Calculated properties

| Formula | Method | Shortest bond from adsorbate Zr to surface Al [Å] | Shortest bond from adsorbate Zr to surface Zr [Å] | Shortest bond from adsorbate N to surface Al [Å] | Shortest bond from adsorbate C to surface Al [Å] | Longest Zr-N bond length within the adsorbate [Å] | Longest C-N bond length within the adsorbate [Å] |
|---|---|---|---|---|---|---|---|
| Zr(cyclo[CCHCHCHCH])(N(CH3)2)3 adsorbed on Al-terminated D023-ZrAl3(110) | rev-vdW-DF2 | 2.92 | 3.55 | 2.02 | 2.10 | 2.31 | 1.48 |